DFT results

| compound | system | functional | remark | result |
|---|---|---|---|---|
| α-cristobalite SiO2(101) with 4.9 single silanols per nm² | reaction O-TaCl4* + SiH4 → O-TaHCl3* + SiH3Cl (ligand swap with a co-reactant; following O-H* + TaCl5 → O-TaCl4* + HCl; the grafted Ta is bonded to one O and one OH of the surface), 1.63 nm² cell | transition-state theory on r2SCAN+rVV10 | not checked against measurements | log10 of the reaction rate per free site in s⁻¹ from the gas at 1 Torr and 100 °C -7.9; log10 of the reaction rate per free site in s⁻¹ from the gas at 1 Torr and 200 °C -5.5; log10 of the reaction rate per free site in s⁻¹ from the gas at 1 Torr and 300 °C -4.0; log10 of the reaction rate per free site in s⁻¹ from the gas at 1 Torr and 400 °C -2.8; log10[k(100 °C)/s⁻¹], starting from the adsorbed state -2.2; log10[k(200 °C)/s⁻¹], starting from the adsorbed state 0.8 |
| amorphous InGaZnO4 (a-InGaZnO4) | Ga atom (bonded to 4 O; 3.84 Å from the defect) at interstitial H (charge -1; as H on metal; nearest metals In at 1.8 Å, In at 2.0 Å, Ga at 3.0 Å, Ga at 3.0 Å and In at 3.1 Å) | HSE06 on r2SCAN geometries | such values missed their lab check; a learned potential made the glass; usually not the lowest form at this charge; includes a lasting rearrangement of the glass | nuclear quadrupole coupling constant C_Q of ⁷¹Ga 8.8 MHz |
| a free-standing (111) film of 6 cation layers cut from polar orthorhombic (Pca21) HfO2 | polar axis c, 1×2 cell, with 2 × (OH⁻ added on the positive face and H⁺ added on the negative face) per 90 Å² cell | LDA on r2SCAN+rVV10 geometries | not checked against measurements; sensitive to the arrangement of H | vacuum level on the side the polarization points toward minus that on the opposite side 0.31 eV |
| reaction MoH2(Cp)* → MoH2* + (Cp)* on Mo(111) | - | rev-vdW-DF2 | this method puts whole depositions too far uphill | reaction energy at infinite separation of the adsorbed species 0.04 eV |
| clean Ru(0001) | band of the C-H stretch of CH3 bonded to three Ru (one mode per cell) at the reacting site before the step Me* + H* → CH4 (earlier: CH4 dissociates at a bond to H), 1.0 nm² cell | PBEsol | - | average interatomic distance in the bonds that stretch 1.119 Å |